[PBE0-D3(BJ)] gaseous Cu(nacnac)(NCMe), NCMe: acetonitrile, nacnac: N,N'-dimethyl-2,4-pentanediiminato: shortest Cu-N distance (centre to ligand) = 1.831 Å, longest Cu-N distance (centre to ligand) = 1.929 Å, intrinsic atomic orbital charge on the central Cu = 0.75 e, Bader charge on the central Cu = 0.69 e